When one Cl2 molecule in SiO2 glass is calculated with PBE0-D3(BJ) on r2SCAN+rVV10 geometries (remark: not checked against measurements; a learned potential made the glass), the solution energy at the most stable site (relative to the free gas, negative if bound, median of 5 cells) is -0.58 eV.